DFT results

[r2SCAN meta-GGA] amorphous Ga-Zn oxide (Ga:Zn = 2:1), Ga atom (neighbours O at 1.88, 1.89, 1.91 and 2.34 Å; H at 1.58 Å; nearest metal Zn at 2.75 Å; 1.58 Å from the defect) at interstitial H (charge -1; as H on metal; nearest metals Ga at 1.6 Å, Zn at 1.9 Å, Ga at 3.0 Å, Ga at 3.3 Å and Ga at 3.6 Å) (remark: not checked against measurements; a learned potential made the glass; usually not the lowest form at this charge; includes a lasting rearrangement of the glass; without the cell's charged background, about 0.2 eV higher per unit of positive charge; with the core hole its sign may differ): initial-state gallium 1s core-electron binding energy minus its mean value in the film without defects = 0.18 eV, change in the atom's initial-state Ga 1s binding energy on introducing the defect = 0.09 eV